{"compound": "4H-SiC", "system": "C-site Ag (Ag_C), 4H polytype, hexagonal (h) C site, charge +3, no free-carrier scattering, 1e20 defects/cm³", "method": "r2SCAN + T-matrix and Boltzmann transport", "remark": "this method missed its lab check on dopants that give free carriers; the defect's scattering is probably a little low", "mean defect-induced phonon scattering rate at 2 THz [ns⁻¹]": 610, "mean defect-induced phonon scattering rate at 3 THz [ns⁻¹]": 11, "mean defect-induced phonon scattering rate at 4 THz [ns⁻¹]": 12, "mean defect-induced phonon scattering rate at 6 THz [ns⁻¹]": 35, "mean defect-induced phonon scattering rate at 8 THz [ns⁻¹]": 110, "mean defect-induced phonon scattering rate at 12 THz [ns⁻¹]": 140}
{"compound": "monoclinic Ga2O3", "system": "Ga-site Cu (Cu_Ga), octahedral Ga site, neutral, 2 unpaired electrons, 1e20 defects/cm³", "method": "PBEsol (partly with r2SCAN force constants) + T-matrix and Boltzmann transport", "remark": "the same calculation in r2SCAN missed its lab check; leaves out scattering by the defect's spin or reorientation; the longest shear waves are probably too slow", "mean defect-induced phonon scattering rate at 1 THz [ns⁻¹]": 0.086}